DFT results

crystal & symmetry & system & functional & remark & result & measured \\
\hline
FrFeF$_3$ & C2 & - & r2SCAN+U & - & largest local moment 3.44 Bohr magnetons; spontaneous magnetization 0.00 T; FM stabilisation energy against the most favourable competing order -8 meV per magnetic atom & - \\
K$_2$MgPdF$_6$ & Pmma & - & r2SCAN & - & ΔH$_f$ -2.83 eV per atom & - \\
Ba2Fe2O5 & Pmma & transition: Néel & r2SCAN linear response & - & θ$_{CW}$ (linear response) -1121 K; width of the magnon spectrum calculated by linear response 150 meV; spin-wave velocity (linear response) 45.5 km s⁻¹ & - \\
LuCoGeSi & Cmcm & - & r2SCAN & - & V/N 16.1 Å^3/atom & - \\
cubic antiperovskite Sr$_3$BiN & - & - & r2SCAN & - & density 5.66 g/cm^3; cohesive energy E$_c$ 3.56 eV per atom & - \\
HfCoC$_2$ & P4/nmm & - & r2SCAN & - & B$_0$ 271 GPa & - \\
Tl3SbSe3 & R3m & - & optB86b-vdW & - & density 7.62 g/cm^3 & - \\
elpasolite Rb$_2$KFeF$_6$ & - & start: r²SCAN & DFT (r2SCAN) & - & band gap of the r2SCAN starting point for G0W0 2.81 eV & - \\
La3Cu3Sb4 & I-43d & - & PET-MAD, Reuss's bound at 300 K (on a structure that the potential relaxed and DFT didn't) & - & bulk modulus in the Reuss approximation at 300 K computed with a machine-learned force field 62 GPa & - \\
SrSc$_2$O$_4$ (strontium scandate) & Cmcm & - & PBE & - & density 4.47 g/cm^3; energy relative to competing phases 26 meV per atom; cohesive energy E$_c$ 6.50 eV per atom & SrSc2O4 (Pnma): density 4.59 g/cm³ \\
BaVS3 & Cmc21 & - & r2SCAN+rVV10 & - & current spin polarization P (maximized over direction) 0.0 %; maximum altermagnetic spin splitting 0.00 eV; average AM spin splitting 0.000 eV; energy gain of the most stable altermagnetic configuration over the lowest non-altermagnetic one -22.2 meV per magnetic atom & - \\
Bi$_2$VO$_5$ & Cmc2$_1$ & - & r2SCAN & the magnetic order is undecided & largest local moment 0.74 Bohr magnetons; spontaneous magnetization 0.10 T; FM stabilisation energy against the most favourable competing order 0.0 meV per magnetic atom & - \\
Sr$_3$Ti$_2$Tc$_2$O$_{11}$ & Cmm2 & - & r2SCAN+U & - & calculated E$_g$ (direct) 1.28 eV & - \\
Cd$_3$Sb$_2$ & P2$_1$/m & - & r2SCAN+rVV10 & - & magnetic moment 0.00 μB per atom & - \\
BaLaScO$_4$ & P2$_1$ & - & HSE06 & - & calculated E$_g$ (direct) 5.32 eV & - \\
ScSbSe$_2$S & Pnma & - & r2SCAN+rVV10 & - & density 4.69 g/cm^3; cohesive energy E$_c$ 4.25 eV per atom & - \\
cubic fluoroperovskite RbBeF$_3$ & - & - & PBE & - & V/N 11.5 Å^3/atom & - \\
Pd3Pb2Te2 & R-3m & - & r2SCAN & - & magnetic moment 0.00 μB per atom & - \\
ScSnS2Br & Pnma & - & PBE & - & ΔH$_f$ -1.29 eV per atom & - \\
LiMnP$_2$O$_7$ & P2$_1$ & - & r2SCAN+U & - & ΔH$_f$ -2.44 eV per atom & - \\
Gd$_3$MnCl & P3m1 & - & PBE & - & largest local moment 7.33 Bohr magnetons; spontaneous magnetization 1.22 T; magnitude of the spin polarisation P at the Fermi energy 10 %; FM stabilisation energy against the most favourable competing order -10 meV per magnetic atom & - \\
CsGeCl$_3$ (cesium germanium chloride) & R3m & - & r2SCAN+rVV10 & - & ΔH$_f$ -1.48 eV per atom & - \\
BaB2S4 & Cc & - & HSE06 & - & calculated band gap 3.79 eV & - \\
Cs$_2$Au$_2$Sn & I-42d & - & HSE06 & - & calculated band gap 0.87 eV & - \\